Calculations on La3Pd2Si4Zn2 in Immm with r2SCAN meta-GGA yield a Pd-site Vzz of 16.7 ×10²¹ V/m², a (Vxx − Vyy)/Vzz at the Pd site of 0.00, an unsigned quadrupole coupling constant (QCC) of Pd of 267 MHz, a max. NQR freq. (Pd) of 80.0 MHz, a Zn-site Vzz of -3.27 ×10²¹ V/m² and a (Vxx − Vyy)/Vzz at the Zn site of 0.11.